## MgCu2-type Ni<sub>2</sub>Sc
DFT-PBEsol results
density of states within about 0.4 eV of the Fermi level: 0.804 states/eV per atom

## titanium tantalum nitride (Ti<sub>5</sub>TaN<sub>6</sub>) (C2/m, monoclinic), (010) surface, 4.5 Å slab
DFT-r2SCAN results
density of states within about 0.2 eV of the Fermi level: 0.564 states/eV per atom

## intermetallic Sc<sub>3</sub>Cu<sub>2</sub>Al (P4/mmm, tetragonal)
DFT-PBEsol results
density of states within about 0.4 eV of the Fermi level: 0.747 states/eV per atom

## potassium copper tantalum selenide (KCu<sub>2</sub>TaSe<sub>4</sub>) (Pm, monoclinic), neutral Ar interstitial, 32 atoms per supercell, pure elements as reference
DFT-PBEsol results
defect formation energy: 1.07 eV